First-principles data

crystal; system; theory; isotropic average of the lattice thermal conductivity tensor at 300 K [W/m-K]; direction-averaged lattice contribution to the thermal conductivity at 300 K with every element isotopically pure [W/m-K]
zinc blende BeSe; sheared by +3% between the [001] and [110] axes; PET-OMat-S (machine-learned potential); 102.4; 244.3